First-principles data

transition-state theory on r2SCAN+rVV10 gives the etch step (*Ge)3GeF + HF(g) → (*Ge)2GeF2 + *GeH (HF breaking the Ge-Ge back bond) on Ge(111) with a monolayer of F (one on each outermost Ge atom) (simulation box with 1.25 nm² in-plane area) (remark: this method missed its lab check on barriers) a log10(k/s⁻¹) for barrier crossing from the adsorbed state at 25 °C of -16.7, a log10(k/s⁻¹) for barrier crossing from the adsorbed state at 250 °C of -4.1 and a log10(k/s⁻¹) for barrier crossing from the adsorbed state at 600 °C of 2.6.
transition-state theory on HSE06-D3(BJ)//r2SCAN+rVV10 gives the reaction PH2* + H* → PH* + H2(g) (elimination from an adsorbed fragment; the group's H leaves with the other site's H, and its P atom bonds to that site) at the two atoms of one dimer (Si-PH2 and Si-H) on 2×1-reconstructed Si(001), otherwise H-terminated (slab model with a 2.36 nm² lateral cell) (remark: not checked against measurements; a spin crossing wasn't calculated) a log10(k/s⁻¹) at 400 °C of -4.0, a log10(k/s⁻¹) at 600 °C of 0.2, a log10(k/s⁻¹) at 800 °C of 2.9 and a log10(k/s⁻¹) at 1000 °C of 4.7.